Calculated properties

Pb2ScSbO6 in Amm2 by DFT (PBEsol) (remark: without LO-TO splitting) -> top optical phonon 713 cm⁻¹
A-lanthanum(III) oxide, (0001)-plane biaxial strain: -1.6% by DFT (PBEsol) -> lowest optical phonon at the zone centre (negative if imaginary) 103.4 cm⁻¹
MoSSe in P-6m2, shear strain of +2.25% between the [1-100] and [0001] directions by rev-vdW-DF2 -> energy relative to the unstrained cell 0.526 meV/atom, shear stress 0.373 GPa
TaW$_{2}$N$_{3}$ in R32, (0001)-plane biaxial strain: +1% by DFT (PBEsol) -> density of states within about 0.2 eV of the Fermi level 0.457 states/eV per atom, energy relative to the unstrained cell 4.422 meV/atom, mean in-plane stress, positive in tension 6.929 GPa
CdMg$_{4}$S$_{5}$ in R3m by PET-OMAD-S (machine-learned potential) -> elastic constant C44 15.37 GPa, Poisson's ratio (Hill average) 0.367, longitudinal speed of sound in a polycrystal 5.436 km/s, transverse speed of sound in a polycrystal 2.493 km/s, elastic Debye temperature 294.2 K
Ba$_{3}$SrTa$_{2}$O$_{9}$ in P6$_{3}$/mmc, (10-10)-plane biaxial strain: -0.8% by DFT (PBEsol) -> mean electron mass 1.27 electron masses
W$_{3}$GeSi$_{5}$ in Fmm2 by DFT (PBE) -> volume 14 Å³ per atom
SnGeSi$_{10}$ in Cm, (001)-plane biaxial strain: -1.2% by SevenNet-0 (machine-learned potential) -> volume 21 Å³ per atom